| formula | case | theory | remark | Bader charge of the molecule [e] | bond length in the molecule [Å] | largest displacement of an atom of the glass [Å] | strain energy of the glass [eV] |
|---|---|---|---|---|---|---|---|
| a-GeO2 | one N2 molecule, at one cell's bottleneck, in a ring of 7 Ge and 7 O atoms, centred 2.2 Å from the nearest atom of the undisturbed glass, closest contact N to O 2.55 Å, at the transition state | r2SCAN+rVV10 | a learned potential made the glass | -0.03 | 1.114 | 0.55 | 0.35 |